Simulation summary

When Ru in an interstitial position in cubic ordered In0.25Al0.75P (space group P-43m) (an ordered alloy) is calculated with r2SCAN (remark: the spin is unsure; a lower state may be missing), the local magnetic moment on the Ru atom in charge state 0, within its PAW sphere is 1.40 μB and the local magnetic moment on the Ru atom in charge state -1, within its PAW sphere is 0.69 μB.